Simulation summary

Crystal & Symmetry & System & Functional & Remark & Result \\
\hline
Al2GeS & I-42d & biaxially strained by -0.5% in the (110) plane & SevenNet-l3i5 (machine-learned potential) & - & E_strained − E_unstrained 0.329 meV/atom; avg. in-plane stress (+ = tension) -0.464 GPa \\
cubic CaSiO3 perovskite & Pm-3m & +2% uniaxial strain along [001], other dimensions held & DFT (LDA) & - & E_strained − E_unstrained 4.261 meV/atom; σ_uniaxial (tensile > 0) 7.474 GPa \\
Cd2InKSe4 & I-42m & biaxially strained by +3% in the (001) plane & WC & doubtful: it relaxed to a cell whose proportions differ from the given one's by over 8% & E_strained − E_unstrained 4.788 meV/atom; avg. in-plane stress (+ = tension) 1.093 GPa \\
wurtzite ZnS & P63mc & +6.75% shear strain between [1-100] and [0001] & Stillinger-Weber (force field) & - & E_strained − E_unstrained 6.558 meV/atom; shear stress 1.731 GPa \\
F4Pb & I4/mmm & biaxially strained by +1.5% in the (001) plane & DFT (LDA) & - & E_strained − E_unstrained 4.682 meV/atom; avg. in-plane stress (+ = tension) 3.656 GPa \\
Cl5Fr2OW & I4mm & biaxially strained by +3% in the (001) plane & DFT-r2SCAN & - & E_strained − E_unstrained 2.849 meV/atom; avg. in-plane stress (+ = tension) 0.400 GPa \\
ordered ZnSn0.5Si0.5As2 & I-42m & biaxially strained by -0.8% in the (001) plane & DFT-r2SCAN & - & E_strained − E_unstrained 1.030 meV/atom; avg. in-plane stress (+ = tension) -0.902 GPa \\
BiIn2Pt4SbTi4 & I-4 & uniaxially strained by +1.5% along [110] & r2SCAN+D3(BJ)-ATM & - & E_strained − E_unstrained 2.127 meV/atom; σ_uniaxial (tensile > 0) 2.296 GPa \\
ordered In0.25Ga0.75P0.75As0.25 & Amm2 & under uniaxial strain of +1% in the [001] direction, other dimensions fixed & DFT-r2SCAN & - & E_strained − E_unstrained 0.843 meV/atom; σ_uniaxial (tensile > 0) 1.212 GPa \\
Sn2HfGeN4 & Cm & +3% uniaxial strain along [010], other dimensions held & DFT-PBEsol & - & E_strained − E_unstrained 7.593 meV/atom; σ_uniaxial (tensile > 0) 5.221 GPa \\
Pb2SSe2Sn & P-3m1 & biaxially strained by +2% in the (10-10) plane, cell otherwise fixed & optB86b-vdW & - & E_strained − E_unstrained 8.230 meV/atom; avg. in-plane stress (+ = tension) 2.328 GPa \\
Cu & Fm-3m & +5.4% [001]/[110] shear strain & SCAN+rVV10 & doubtful & E_strained − E_unstrained 11.21 meV/atom \\
ordered Hg0.4Zn0.6S0.4Te0.6 & Imm2 & uniaxially strained by +2% along [100] & r2SCAN+D3(BJ)-ATM & - & E_strained − E_unstrained 1.964 meV/atom; σ_uniaxial (tensile > 0) 1.158 GPa \\
alpha-O5V2 & Pmmn & uniaxially strained by +3% along [010] & DFT-r2SCAN & - & E_strained − E_unstrained 4.068 meV/atom; σ_uniaxial (tensile > 0) 3.485 GPa \\
Bi2O2S & P-3m1 & biaxially strained by -2% in the (0001) plane & DFT-r2SCAN & - & E_strained − E_unstrained 7.679 meV/atom; avg. in-plane stress (+ = tension) -3.254 GPa \\
InIrMgZr & F-43m & uniaxially strained by -1.5% along [110] & DFT-PBEsol & - & E_strained − E_unstrained 1.639 meV/atom; σ_uniaxial (tensile > 0) -1.955 GPa \\